Within the study of adsorption in HSE06 (starting from r²SCAN's structures), the (1 0 0) WO₃ surface [Pnma] is found to have a ΔE_ads(CO) at the HSE06 level of -0.31 eV. CsPdCu5P2 [P4/mmm] was studied in DFT (r2SCAN), where its mass per unit volume equals 6.26 g/cc, its formation energy ΔEcp relative to the most competing phases equals 18 meV/atom, its E_coh equals 3.70 eV/atom and its DOS at EF equals 0.27 per eV per atom. CuNaO₂ [Cmcm] was studied in r²SCAN+U+rVV10, where its shear modulus equals 27 GPa and its Young's modulus equals 71 GPa. Within DFT (r2SCAN), HfLa₂N₂S₂ [I4₁/acd] is found to have a calculated band gap of 1.4 eV. Within hybrid DFT (HSE06), Al₃YSrO₇ [Cmm2] is found to have a formation energy per atom of -3.3 eV/atom. Within DFT (r2SCAN), Ga₅ZnZr₂ [I4/mmm] is found to have a mass per unit volume of 7.39 g/cc, a formation energy ΔEcp relative to the most competing phases of 18 meV/atom, an E_coh of 3.89 eV/atom and a DOS at EF of 0.28 per eV per atom. Ca5Zn12GaSb12 [P-31m] was studied in HSEsol, where its net magnetic moment μ equals 0.0 μB/atom. Within DFT (r2SCAN), the (1 0 0) Co₂W₃SiC surface [Fd3̄m] is found to have an electron work function of 4.0 eV. the (1 1 1) epsilon-Cu₁₅Si₄ surface was studied in RPBE, where its E_ads(C) from RPBE equals 3.30 eV. the (0 0 1) Bi₄Re₁₆Ta₁₄Ti₄Li surface [P4/mmm] was studied in DFT (r2SCAN), where its specific surface energy equals 0.2 J/m^2. Within B3LYP, Ba16ThSn15O48 [Fm-3m] is found to have a net magnetic moment μ of 0.0 μB/atom. Pt₂Ir₃Re [P2/m] was studied in DFT (r2SCAN), where its formation energy per atom equals -0.1 eV/atom. Within HSEsol, Zn₄Cd₁₂OTe₁₅ [R3m] is found to have a mass per unit volume of 5.96 g/cc and a formation energy ΔEcp relative to the most competing phases of 64 meV/atom. Within DFT (r2SCAN), Pt₁₁HfB₃ [P6̄m2] is found to have a mass per unit volume of 18.49 g/cc, a formation energy ΔEcp relative to the most competing phases of 103 meV/atom, an E_coh of 6.22 eV/atom and a DOS at EF of 0.46 per eV per atom. GaLiCs₂As₂ [Cmce] was studied in HSE06+D3, where its net magnetic moment μ equals 0.0 μB/atom. YMg3N3 [P63/mmc] was studied in the study of doping limits (r²SCAN, against HSE06's band edges), where its EF − EV at the p-type doping limit equals 0.69 eV, its n-type doping limit below the CBM equals 0.41 eV and its larger of the doping-limit offsets EC − E_lim(n) and E_lim(p) − EV equals 0.69 eV. Within r²SCAN+rVV10, Ta₅Se₂ [P4/mnc] is found to have a sliding energy barrier of 0.68 meV Å⁻² and a barrier height for layer gliding (at the higher-barrier gap where there are two) of 0.68 meV Å⁻². As measured, ZnO2 (Pa-3) has a density of 5.5 g/cm³. ZnO2 [Pnnm] was studied in DFT (r2SCAN), where its mass per unit volume equals 5.50 g/cc, its formation energy ΔEcp relative to the most competing phases equals 233 meV/atom and its E_coh equals 3.25 eV/atom. Within DFT (r2SCAN), TiHf₂O₆ [P4₂/mnm] is found to have a net magnetic moment μ of 0.0 μB/atom. NaRbGe₂O₅ [Pna2₁] was studied in hybrid DFT (HSE06), where its cell volume per atom equals 16 Å^3/atom. AlZr₆Ge [Fm3̄m] was studied in r²SCAN with the RPA's correction, where its average vacancy-set energy with RPA correction equals 1.74 eV. Sn₁₆Zn₁₆As₈P₂₃N [P2] was studied in r²SCANh, where its calculated band gap in the presence of spin-orbit coupling equals 1.11 eV, its mass per unit volume equals 4.86 g/cc and its formation energy ΔEcp relative to the most competing phases equals 29 meV/atom. Within a hydrogen-like model (on r²SCAN's band mass), the Hᵢ defect in AlInO₃ [R3̄] (remark: a hydrogen-like estimate) is found to have a donor level below the CBM of 0.03 eV and a distance of the deepest charge transition level from the closer band edge of 0.03 eV. BaAc2O4 [Cmcm] was studied in DFT (r2SCAN), where its net magnetic moment μ equals 0.0 μB/atom.